{"formula": "SiMe3Cl adsorbed on bare WC(0001), ending in W", "case": "coverage 1.14 per nm², intact", "xc": "vdW-DF2", "remark": "at best metastable, as a reacted form is lower in r2SCAN+rVV10", "minimum Cl-W distance between adsorbate Cl and surface W [Å]": 3.00}